Calculated properties

With DFT (r2SCAN), we obtain for scandium on the ruthenium sublattice at the γus configuration for (0001) slip by 1/3[1-100] in ruthenium metal [P63/mmc, hexagonal] (remark: not checked against measurements; the reference site may not be converged) a ΔE_seg (site adjacent to the fault plane, nearest position, negative = segregation favored) of -0.722 eV and a Δγ per 1% of sites (dilute random solution estimate) of -33.0 mJ/m².